Computed values

r2SCAN run on interstitial Ir in amorphous Hf2Si2O5N2, averaged over cells with only the lowest-energy site of each counted (remark: not checked against measurements; a learned potential made the glass) finished: (3+/+) level relative to the valence band maximum = 0.73 eV, (+/0) level relative to the valence band maximum = 1.57 eV, acceptor ionization energy (0/-) = 1.89 eV
r2SCAN+rVV10//rev-vdW-DF2 run on RhCp adsorbed on Rh(100) (remark: the same calculation in rev-vdW-DF2 missed its lab check) finished: formation energy with Rh(s), CH4(g) and H2(g) as reference states = 4.91 eV
r2SCAN+rVV10 run on m-HfO2 (-101) slab in vacuum (P21/c, 8 cation layers), 4 H2O adsorbed on each surface per 35 Å² cell (remark: not checked against measurements; some molecules are loosely bound and turn easily; sensitive to the arrangement of H) finished: ionisation energy change ΔIE from the bare film (bulk band-edge reference, two-face average) = -0.10 eV
r2SCAN run on amorphous gallium-zinc oxide (1:1 Ga:Zn), O atom (bonded to 2 Ga and 1 Zn; 3.69 Å from the defect) at interstitial H (charge -1; as H on metal; nearest metals Zn at 1.6 Å, Zn at 1.8 Å, Ga at 2.8 Å, Zn at 2.9 Å and Zn at 2.9 Å) (remark: not checked against measurements; a learned potential made the glass; usually not the lowest form at this charge; without the cell's charged background, about 0.2 eV higher per unit of positive charge; with the core hole its sign may differ) finished: initial-state contribution to the O 1s binding energy shift from the average over O atoms in the defect-free film = 0.14 eV, initial-state chemical shift of the O 1s XPS binding energy from the same atom's defect-free value = -0.07 eV
ωB97M-V//ωB97X-D3(BJ) run on the gas-phase ion-pair formation e⁻ + Ta(NMe2) → Ta⁻ + NMe2⁺ (rearranged) + e⁻ (remark: not checked against measurements; an atom's spin-orbit lowering may be too small) finished: E_th (thermochemical, 0 K) = 9.38 eV
transition-state theory with Eckart tunneling on ωB97M-V//ωB97X-D3(BJ) run on the gas-phase protolysis Si(OCH3)4 + HCOOH → Si(OCH3)3(OCHO) + CH3OH (remark: this method missed its lab check on rates) finished: log10 of the ratio of reaction rate to collision rate at 100 °C in the high-pressure limit = -12.1, log10 of the ratio of reaction rate to collision rate at 200 °C in the high-pressure limit = -10.9, log10 of the ratio of reaction rate to collision rate at 300 °C in the high-pressure limit = -10.1, log10 of the ratio of reaction rate to collision rate at 400 °C in the high-pressure limit = -9.5
ωB97M-V/SMD//B3LYP-D4 run on aqueous cleavage of the Ge-Ge bond of GeH-Ge at a corner of a ten-atom cage cut from germanium and capped with H, as on a (111) face (a cluster model of germanium) by HF, dissociative route in 1 M etchant with 3 extra explicit solvent waters (remark: this method missed its lab check; ωB97M-V's barriers for Ge and SiGe are far above those from measured etch rates) finished: activation free energy at 25 °C (largest rise from the reactants or any earlier minimum) = 177.1 kJ mol⁻¹, log10 of the per-bond transition state theory rate in s⁻¹ at 25 °C in 1 M etchant = -18.2, Eyring log(k_2/M⁻¹ s⁻¹) per bond at 25 °C and infinite dilution = -18.2
r2SCAN run on non-crystalline In–Ga–Zn oxide with [In]:[Ga]:[Zn] = 4:1:1, O atom (bonded to 2 In and 1 Ga; 2.47 Å from the defect) at interstitial H (charge +1; as a hydroxyl; nearest metals In at 2.6 Å, In at 2.7 Å, In at 2.7 Å, In at 3.0 Å and In at 3.1 Å) (remark: such values missed their lab check; a learned potential made the glass) finished: NQCC C_Q for ¹⁷O = 3.46 MHz, asymmetry η_Q of the quadrupole coupling tensor = 0.66